| compound | space group | case | functional | result |
|---|---|---|---|---|
| HfSSe | P3m1 | +2% biaxial strain in the (0001) plane, other dimensions held | HSE06+D3(BJ) | calculated band gap E_g 1.21 eV |
| Mg1 Pb2 S1 Se2 | Imm2, #44 | - | HSE | E_f -0.82 eV atom⁻¹ |
| Hf2 Rh1 Ru1 | Fm-3m, #225 | on the lattice of Ti2RuRh | HSE | D(E) averaged from about 0.2 eV below to about 0.2 eV above E_F 0.569 states/eV per atom; mean Fermi velocity ⟨v_F⟩ 5.302 10⁵ m/s |
| Mo4CuGa | I422 | on the lattice of Ta4CuGa | r²SCAN | average distance from each atom to its closest neighbor 2.440 angstrom; mean Mo-site bond distance (CN = 15) 3.042 angstrom |